Calculated properties

formula; space group; functional; result; measured
BaSr₂Sn₂O₇; P4₂/mnm; r2SCAN meta-GGA; "D_calc 6.28 g/cc; energy relative to competing phases 0 meV atom⁻¹; cohesive energy 5.24 eV atom⁻¹"; -
Hf₂Os₄InSb; P4/mmm; r2SCAN meta-GGA; "D_calc 16.85 g/cc; cohesive energy 6.51 eV atom⁻¹"; -
K₂TiO₂(O₂); C2/c; r2SCAN meta-GGA; "D_calc 3.05 g/cc; energy relative to competing phases 20 meV atom⁻¹; cohesive energy 4.79 eV atom⁻¹"; -
Cs2Sc6Se6S3; P-31m; r2SCAN+rVV10; "D_calc 4.23 g/cc; cohesive energy 5.07 eV atom⁻¹; density of states at the Fermi level 0.284 per eV per atom"; -
GdAg₁₁GaAs₃Se₁₆; Cm; r2SCAN+rVV10; "D_calc 6.02 g/cc; energy relative to competing phases 75 meV atom⁻¹; cohesive energy 3.21 eV atom⁻¹"; -
NdTiSbO₆; P1̄; r2SCAN meta-GGA; "D_calc 5.72 g/cc; energy relative to competing phases 6 meV atom⁻¹"; -
BaLaHf₂N₄; P4mm; r2SCAN meta-GGA; "D_calc 8.42 g/cc; energy relative to competing phases 105 meV atom⁻¹; cohesive energy 6.30 eV atom⁻¹; density of states at the Fermi level 0.38 per eV per atom"; -
Pb₃CuRu₄O₁₄; R3̄m; r2SCAN meta-GGA; "D_calc 8.22 g/cc; energy relative to competing phases 15 meV atom⁻¹; cohesive energy 4.66 eV atom⁻¹; density of states at the Fermi level 0.30 per eV per atom"; -
Lu₃C₂; C2/m; r2SCAN meta-GGA; "D_calc 9.93 g/cc; energy relative to competing phases 15 meV atom⁻¹; cohesive energy 6.13 eV atom⁻¹; density of states at the Fermi level 0.15 per eV per atom"; -
CsCuHg₂Si₂Te₆; P1̄; r2SCAN+rVV10; "D_calc 5.57 g/cc; cohesive energy 2.89 eV atom⁻¹"; -
calcite-type InBO₃; R3̄c; r2SCAN meta-GGA; "D_calc 5.50 g/cc; energy relative to competing phases -90 meV atom⁻¹; cohesive energy 5.71 eV atom⁻¹"; -
Hf₅Zr₆N₁₅; C2/m; r2SCAN meta-GGA; "D_calc 7.81 g/cc; energy relative to competing phases 79 meV atom⁻¹; cohesive energy 7.04 eV atom⁻¹; density of states at the Fermi level 0.28 per eV per atom"; -
Lu₂Si₂O₇; P2₁/c; r2SCAN meta-GGA; "D_calc 6.30 g/cc; energy relative to competing phases -19 meV atom⁻¹; cohesive energy 6.93 eV atom⁻¹"; Lu2Si2O7 (thortveitite type, monoclinic, C2/m): density 6.23 g/cm³
Sb(SeO₃)F₃; P3; vdW-DF-cx; D_calc 4.55 g/cc; -
Ti₃Au₄C₂; P6₃/mmc; r2SCAN meta-GGA; "D_calc 11.97 g/cc; cohesive energy 5.33 eV atom⁻¹; density of states at the Fermi level 0.33 per eV per atom"; -
NaCoNiAl3Si; P4/nmm; r2SCAN meta-GGA; "D_calc 3.86 g/cc; cohesive energy 4.07 eV atom⁻¹; density of states at the Fermi level 0.203 per eV per atom"; -